- O vacancy with added N near the amorphous SiO₂/amorphous InGaZnO₄ interface, 2.2 Å into the a-InGaZnO₄ from interface 1: HISS (remark: one site in one model; a metastable level in HSE06; a nearby site is lower; a lower state of another sort isn't counted; includes a wider rearrangement of the stack; an unsure charge correction; the same calculation in HSE06 missed its lab check) defect level (+4/+3) above EV of a-InGaZnO₄ 2.45 eV
- gaseous Ni(OMe)2, name: dimethoxonickel: B2GP-PLYP-D3(BJ)//ωB97X-D3(BJ) (remark: not checked against measurements; spin-contaminated) vertical EA 1.26 eV, adiabatic electron affinity EA_ad 1.78 eV, vertical detachment energy of the anion 2.07 eV